r2SCAN meta-GGA run on Tl₂SnCl₆ (thallium hexachlorostannate) (Fm-3m), temperature: 600, doping: 21 finished: best-axis power factor S²σ at optimal electron doping at 600 K for a relaxation time of 10 fs = 7.3 μW/(cm K²), m*_cond (p = 10²¹ cm⁻³, T = 600 K) = 1.96 m0, N_v*K* (p = 10²¹ cm⁻³, T = 600 K) = 4.7, peak thermoelectric power factor (PF) for holes along the most favourable axis at 600 K with a constant relaxation time of 10 fs = 67.0 μW/(cm K²)
r2SCAN meta-GGA run on BaPdTe (P-6m2) finished: best-axis power factor S²σ at optimal electron doping at 600 K for a relaxation time of 10 fs = 88.6 μW/(cm K²), peak thermoelectric power factor (PF) for holes along the most favourable axis at 600 K with a constant relaxation time of 10 fs = 18.3 μW/(cm K²), n-type conductivity mass at 600 K and a doping level of 10²⁰ cm⁻³ = 0.53 m0, inertial (conductivity) effective mass at 600 K with 10²⁰ holes/cm³ = 0.28 m0, two-signed Seebeck coefficient at 600 K = 0 uV/K